Crystal & Space group & Method & net spin moment [Bohr magnetons per atom] \\
\hline
AlF & F$\bar{4}$3m, No. 216 & DFT (r2SCAN) & 0.00 \\
Zr$_{29}$Si$_{8}$C$_{8}$N$_{30}$ & P$\bar{3}$m1, No. 164 & DFT (r2SCAN) & 0.00 \\
CdZnTe$_{2}$ & Pna2$_{1}$, No. 33 & HSE06+D3 & 0.00 \\
LiCuSi$_{2}$B$_{12}$ & C2/m, No. 12 & DFT (r2SCAN) & 0.00 \\
Co$_{2}$AlGe & Fm$\bar{3}$m, No. 225 & DFT (r2SCAN) & 0.34 \\
Mn10Si9BN20 & I-4 & DFT (r2SCAN) & 0.00 \\
Ta$_{2}$Co$_{3}$Ru & P6$_{3}$/mmc, No. 194 & DFT (r2SCAN) & 0.00 \\
CsLaTaNbO7 & Cm & DFT (r2SCAN) & 0.00 \\
LiAlC & Fddd, No. 70 & DFT (r2SCAN) & 0.00 \\
ilmenite-type MgTiO$_{3}$ & - & DFT (r2SCAN) & 0.00 \\
LiZn$_{6}$Al$_{17}$Te$_{32}$ & P1, No. 1 & hybrid DFT (HSE06) & 0.00 \\
Mg$_{23}$SnW$_{8}$O$_{48}$ & P1, No. 1 & r²SCANh & 0.00 \\